DFT results

Compound & Space group & System & Functional & Volume per atom [Å³/atom] \\
\hline
monoclinic MgZnPN$_{3}$ & Cm & 2 + 2 superlattice & DFT-r2SCAN & 10.6 \\